[r²SCAN] oxygen diffusion along the Σ5 (310)[001] symmetric tilt grain boundary in fcc rhodium (remark: this method missed its lab check): energy of substitutional O above the most favourable O configuration there = 0.37 eV, energy of interstitial O above the most favourable O configuration there = 0.00 eV